Calculated properties

Within r2SCAN+D3(BJ), the anatase iridium oxide(110) surface (5.5 Å thick layer) is found to have an ionization potential of 5.8 eV.
Within HSE06@PBE, the In3GaP2As2(010) surface (space group Cm) (4.2 Å thick layer) is found to have an ionization potential of 5.6 eV.
Within GGA-PBEsol, the alpha-quartz germanium dioxide(0001) surface (space group P3_221) (7.6 Å thick layer) is found to have an ionization potential of 8.2 eV.
the PbZnS2(11-20) surface (space group R3m) (7.8 Å thick layer) was studied in GGA-PBEsol, where its ionization potential equals 5.2 eV.
the CaInAl2As(11-20) surface (space group P3m1) (4.4 Å thick layer) was studied in GGA-PBE, where its ionization potential equals 4.1 eV.
A nanosheet of W2Se3S (space group Cm) (layer count 2) was studied in GGA-PBE (remark: doubtful), where its ionization potential equals 4.7 eV.
A nanosheet of ε-molybdenum trioxide (layer count 2) was studied in HSE06@PBE, where its ionization potential equals 9.6 eV. In experiments on MoO3 (Pnma), the ionisation energy is 9.5 eV.
Within WC, the (11-20) surface of Sn2SiGe3 (space group P3m1) (4.2 Å film, hydrogen-capped) is found to have an ionization potential of 4.9 eV.